According to DFT-r2SCAN, AgSiP (#160) has a formation energy of -0.07 eV/atom. According to DFT-r2SCAN, MoNbTi3Si3 (#99) has a formation energy of -0.36 eV/atom. At the DFT-HSE06 level, CdTlAs3O6 (R3) shows a formation energy of -1.11 eV/atom. According to DFT-PBEsol, SrCa2I6 (#189) has a formation energy of -1.76 eV/atom. According to DFT-HSE06, V2MoPd (P4/nmm) (remark: doubtful: it includes the strain energy of another functional's geometry) has a formation energy of -0.22 eV/atom. According to rVV10, BiSbSeTe2 (#166) has a formation energy of -0.24 eV/atom. According to optB88-vdW, PdPtMgGe (#47) (remark: doubtful: it includes the strain energy of another functional's geometry) has a formation energy of -0.44 eV/atom. According to DFT-r2SCAN, KRbO (#216) has a formation energy of -1.13 eV/atom. At the DFT-PBEsol level, ordered Mg0.5Cd0.5CoO2 (#160) (remark: not the ground state) shows a formation energy of -1.17 eV/atom. According to DFT-r2SCAN, AlCa2F8 (#12) has a formation energy of -3.65 eV/atom. At the DFT-PBEsol level, Ga3CdCa (#119) shows a formation energy of -0.36 eV/atom. According to MACE-MPA-0 (machine-learned potential), GaCoSr (#129) has a formation energy of -0.25 eV/atom. At the DFT-HSE06 level, Cd2Y (#191) (remark: doubtful: it includes the strain energy of another functional's geometry) shows a formation energy of -0.38 eV/atom. According to mBEEF, PtZrHfSe6 (#156) (remark: doubtful: it includes the strain energy of another functional's geometry) has a formation energy of -1.07 eV/atom. At the DFT-r2SCAN level, SnMg2Ge2O8 (#12) shows a formation energy of -2.15 eV/atom. According to RPA@r²SCAN, ScGaN2 (P4/nmm) has a formation energy of -1.10 eV/atom. At the RPA@r²SCAN level, AlRu2Nb (#225) shows a formation energy of -0.69 eV/atom. At the r²SCAN+SOC level, Pd2Mg (#227) shows a formation energy of -0.40 eV/atom. According to AM05, HfMg6O8 (#225) has a formation energy of -2.82 eV/atom. According to r²SCAN+rVV10, Cu2RuW (#139) has a formation energy of 0.25 eV/atom. According to DFT-PBEsol, SnTiSr4O8 (#12) has a formation energy of -2.84 eV/atom. According to DFT (LDA), Mg2Cu3S4Te (R3m) (remark: doubtful: it includes the strain energy of another functional's geometry) has a formation energy of -0.52 eV/atom. According to SOGGA, Ni2PtMn (P4/mmm) has a formation energy of -0.20 eV/atom. As measured, SrZrO3 (Pnma) has a formation enthalpy of -1767.3 kJ/mol (298 K). According to mBEEF, orthorhombic SZO (#62) (remark: doubtful: it includes the strain energy of another functional's geometry) has a formation energy of -3.61 eV/atom. According to LAK, Sn2Pb3Se4Te (#160) (remark: doubtful: it includes the strain energy of another functional's geometry) has a formation energy of -0.48 eV/atom. At the PBEsol+D3 level, Se2Br (#12) (remark: doubtful: it includes the strain energy of another functional's geometry) shows a formation energy of -0.17 eV/atom. At the r²SCAN+D3(BJ) level, Zn5MgS2Se4 (#8) (remark: doubtful: it includes the strain energy of another functional's geometry) shows a formation energy of -0.99 eV/atom. According to SCAN, PtSrAs (#194) has a formation energy of -1.23 eV/atom. According to DFT-HSE06, Ga2InAs3 (#21) (remark: doubtful: it includes the strain energy of another functional's geometry) has a formation energy of -0.41 eV/atom. At the DFT-r2SCAN level, half-Heusler PtScSb shows a formation energy of -1.32 eV/atom. At the PET-OMat-S+D3(BJ) (machine-learned potential) level, ordered ZnSn0.5Ge0.5N2 (#82) shows a formation energy of -0.21 eV/atom. At the RPA@r²SCAN level, SnTiHfO6 (#149) shows a formation energy of -2.85 eV/atom.